{"formula": "Mg2TiFeRh4", "sg": "P4/mmm, tetragonal", "xc": "r²SCAN", "n(Ti 3d) per atom summed over filled states": 2.7, "DOS-weighted average of E − E_F over occupied Ti 3d states [eV]": -2.54, "n(Fe 3d) per atom summed over filled states": 6.4, "DOS-weighted average of E − E_F over occupied Fe 3d states [eV]": -3.72, "n(Rh 4d) per atom summed over filled states": 8.6, "DOS-weighted average of E − E_F over occupied Rh 4d states [eV]": -2.57}
{"formula": "ScNiPt4Ga2", "sg": "P4/mmm", "xc": "r²SCAN", "n(Ga 4s) per atom summed over filled states": 1.2, "DOS-weighted average of E − E_F over occupied Ga 4s states [eV]": -7.93, "n(Ga 4p) per atom summed over filled states": 2.4, "DOS-weighted average of E − E_F over occupied Ga 4p states [eV]": -4.69}
{"formula": "NbFeIrAl", "sg": "F-43m, cubic", "xc": "r²SCAN", "n(Al 3p) per atom summed over filled states": 2.4, "DOS-weighted average of E − E_F over occupied Al 3p states [eV]": -3.93}
{"formula": "Y2MgIr2", "sg": "C2/c", "xc": "r²SCAN", "n(Y 4d) per atom summed over filled states": 2.1, "DOS-weighted average of E − E_F over occupied Y 4d states [eV]": -2.52, "n(Ir 5d) per atom summed over filled states": 8.2, "DOS-weighted average of E − E_F over occupied Ir 5d states [eV]": -2.63}
{"formula": "RbBiCl14", "sg": "P1, triclinic", "xc": "r²SCAN+rVV10", "n(Rb 4p) per atom summed over filled states": 6.0, "normalized first moment of the occupied Rb 4p projected density of states about the VBM [eV]": -9.09, "n(Bi 6s) per atom summed over filled states": 1.9, "normalized first moment of the occupied Bi 6s projected density of states about the VBM [eV]": -8.99, "n(Bi 6p) per atom summed over filled states": 1.9, "n(Cl 3p) per atom summed over filled states": 5.1}
{"formula": "C26H20N2S6", "sg": "P-1, triclinic", "xc": "r²SCAN+rVV10", "n(S 3p) per atom summed over filled states": 4.0, "normalized first moment of the occupied S 3p projected density of states about the VBM [eV]": -2.89}
{"formula": "C12H13N2O8V", "sg": "P-1, triclinic", "xc": "r²SCAN+rVV10", "n(N 2p) per atom summed over filled states": 3.5, "normalized first moment of the occupied N 2p projected density of states about the VBM [eV]": -5.01, "n(H 1s) per atom summed over filled states": 0.6, "normalized first moment of the occupied H 1s projected density of states about the VBM [eV]": -5.46, "n(V 3d) per atom summed over filled states": 3.0, "normalized first moment of the occupied V 3d projected density of states about the VBM [eV]": -2.33}
{"formula": "YAuS2", "sg": "C2/c, monoclinic", "xc": "r²SCAN+rVV10", "n(Y 4d) per atom summed over filled states": 1.7, "n(Au 5d) per atom summed over filled states": 9.5, "normalized first moment of the occupied Au 5d projected density of states about the VBM [eV]": -2.65, "n(S 3p) per atom summed over filled states": 4.8, "normalized first moment of the occupied S 3p projected density of states about the VBM [eV]": -2.56}
{"formula": "V2Co2GaSb", "sg": "I-42d, tetragonal", "xc": "r²SCAN", "n(V 3d) per atom summed over filled states": 3.9, "normalized first moment of the occupied V 3d projected density of states about the VBM [eV]": -1.41, "n(Co 3d) per atom summed over filled states": 8.0, "normalized first moment of the occupied Co 3d projected density of states about the VBM [eV]": -1.68, "n(Ga 4s) per atom summed over filled states": 1.3, "normalized first moment of the occupied Ga 4s projected density of states about the VBM [eV]": -6.45}
{"formula": "BaIr4Bi12", "sg": "Im-3, cubic", "xc": "r²SCAN+rVV10", "n(Ba 5p) per atom summed over filled states": 6.0, "DOS-weighted average of E − E_F over occupied Ba 5p states [eV]": -14.68, "n(Ir 5d) per atom summed over filled states": 8.2, "DOS-weighted average of E − E_F over occupied Ir 5d states [eV]": -3.09, "n(Bi 6s) per atom summed over filled states": 1.8, "DOS-weighted average of E − E_F over occupied Bi 6s states [eV]": -11.48}
{"formula": "Ca2RhPt3Ga4", "sg": "P-4m2, tetragonal", "xc": "r²SCAN", "n(Rh 4d) per atom summed over filled states": 8.5, "DOS-weighted average of E − E_F over occupied Rh 4d states [eV]": -2.38, "n(Pt 5d) per atom summed over filled states": 9.1, "DOS-weighted average of E − E_F over occupied Pt 5d states [eV]": -3.72, "n(Ga 4s) per atom summed over filled states": 1.3, "DOS-weighted average of E − E_F over occupied Ga 4s states [eV]": -6.87}
{"formula": "TlPrMo2O8", "sg": "Pbcn", "xc": "r²SCAN", "n(Mo 4d) per atom summed over filled states": 3.4, "normalized first moment of the occupied Mo 4d projected density of states about the VBM [eV]": -3.99, "n(O 2p) per atom summed over filled states": 4.7, "normalized first moment of the occupied O 2p projected density of states about the VBM [eV]": -2.27}